Ge1 Nb9 Pd26 [No. 139] by HISS => mean density of states in a window of roughly ±0.4 eV centred on E<sub>F</sub> 0.345 states/eV per atom
Co4InO8 [F-43m], Ir substituting for Co, 1 in 8 by r²SCAN+rVV10 => mean density of states in a window of roughly ±0.4 eV centred on E<sub>F</sub> 0.648 states/eV per atom, spin polarisation near the Fermi level -35.04 %, M<sub>tot</sub> per cell 1.996 μ_B, largest atomic spin magnetic moment 0.482 μ_B
Cu1 Ge1 Sr1 [No. 129] by DFT-HSE06 => mean density of states in a window of roughly ±0.4 eV centred on E<sub>F</sub> 0.403 states/eV per atom
Ba3 Pt3 Sr1 [No. 148], neutral point defect Sr<sub>i</sub>, 28 atoms/cell by r²SCAN+rVV10+SOC => mean density of states in a window of roughly ±0.4 eV centred on E<sub>F</sub> 0.495 states/eV per atom
Ca3 Pd4 Zr1 [No. 123], point defect Hf<sub>Zr</sub>, 1 of 4 replaced by HISS => mean density of states in a window of roughly ±0.4 eV centred on E<sub>F</sub> 0.369 states/eV per atom
Co2AlSi [Fm-3m] by HISS => mean density of states in a window of roughly ±0.4 eV centred on E<sub>F</sub> 0.208 states/eV per atom, spin polarisation near the Fermi level 14.68 %, largest atomic spin magnetic moment 0.988 μ_B
Fe2 Nb1 [No. 227] by TM => mean density of states in a window of roughly ±0.4 eV centred on E<sub>F</sub> 1.144 states/eV per atom, spin polarisation near the Fermi level -4.86 %, largest atomic spin magnetic moment 1.433 μ_B
Ag3 Au2 [No. 12] by DFT-PBEsol (remark: doubtful: the k-mesh, or the interpolation on it, may be too coarse) => mean density of states in a window of roughly ±0.4 eV centred on E<sub>F</sub> 0.259 states/eV per atom
V [Im-3m] by BEEF-vdW => mean density of states in a window of roughly ±0.4 eV centred on E<sub>F</sub> 1.702 states/eV per atom
Au4 In1 Sb2 Sn1 [No. 139], point defect Cd<sub>Au</sub> (next to 2 In, 2 Sb and 2 Sn), 1 of 16 replaced by r²SCAN-L => mean density of states in a window of roughly ±0.4 eV centred on E<sub>F</sub> 0.462 states/eV per atom
Fe1 Ni5 P1 [No. 123] by DFT-PBEsol => mean density of states in a window of roughly ±0.4 eV centred on E<sub>F</sub> 0.656 states/eV per atom, spin polarisation near the Fermi level -34.33 %, largest atomic spin magnetic moment 3.031 μ_B, spin-orbit-induced magnetic anisotropy energy (positive for an easy axis) -0.006 meV atom⁻¹, MAE per unit volume (positive for easy-axis anisotropy) -0.083 MJ/m³, element-resolved orbital moment for the most magnetic element 0.056 μ_B
HfTiBr6 [P-31m], neutral H interstitial, 24-atom cell by r²SCAN+D3(BJ) (remark: doubtful) => mean density of states in a window of roughly ±0.4 eV centred on E<sub>F</sub> 0.221 states/eV per atom
Au5 In1 Sb2 [No. 11] by WC => mean density of states in a window of roughly ±0.4 eV centred on E<sub>F</sub> 0.350 states/eV per atom
δ-Pd<sub>2</sub>Al<sub>3</sub> by optB86b-vdW => mean density of states in a window of roughly ±0.4 eV centred on E<sub>F</sub> 0.242 states/eV per atom
Rh4 Si3 Sr1 [No. 123], neutral point defect V<sub>Rh</sub>, 32 atoms/cell by HSE12s => mean density of states in a window of roughly ±0.4 eV centred on E<sub>F</sub> 0.321 states/eV per atom
Co1 Rh1 Ti1 Zn1 [No. 216], neutral point defect Rh<sub>Co</sub>, 32 atoms/cell by DFT-PBEsol => mean density of states in a window of roughly ±0.4 eV centred on E<sub>F</sub> 0.311 states/eV per atom
Cu1 Mg4 Y1 [No. 65], point defect Pb<sub>Mg</sub> (site 2 of 6), 1 of 32 replaced by MS0 => mean density of states in a window of roughly ±0.4 eV centred on E<sub>F</sub> 0.501 states/eV per atom
Sc1 Zn3 Zr2 [No. 123] by HSE12s => mean density of states in a window of roughly ±0.4 eV centred on E<sub>F</sub> 0.548 states/eV per atom
Ga1 Mg3 Zn8 [No. 8], neutral point defect V<sub>Zn</sub> (site 2 of 6), 36 atoms/cell by DFT-r2SCAN => mean density of states in a window of roughly ±0.4 eV centred on E<sub>F</sub> 0.278 states/eV per atom
Co1 Ni3 Si4 Ti4 [No. 6] by DFT (LDA) => mean density of states in a window of roughly ±0.4 eV centred on E<sub>F</sub> 0.671 states/eV per atom
Ag2 Cu3 Sc1 [No. 160] by DFT-r2SCAN => mean density of states in a window of roughly ±0.4 eV centred on E<sub>F</sub> 0.522 states/eV per atom
TiMnPd14 [P4/mmm] by DFT-r2SCAN => mean density of states in a window of roughly ±0.4 eV centred on E<sub>F</sub> 0.966 states/eV per atom, spin polarisation near the Fermi level -8.97 %, largest atomic spin magnetic moment 4.248 μ_B
Fe1 La2 O6 Pd1 [No. 148] by DFT-PBEsol (remark: not the ground state) => mean density of states in a window of roughly ±0.4 eV centred on E<sub>F</sub> 0.370 states/eV per atom, spin polarisation near the Fermi level -46.41 %, largest atomic spin magnetic moment 2.816 μ_B
Ba8 Ir1 O2 [No. 2], neutral point defect V<sub>Ba</sub> (11-fold site), 33 atoms/cell by HISS => mean density of states in a window of roughly ±0.4 eV centred on E<sub>F</sub> 0.726 states/eV per atom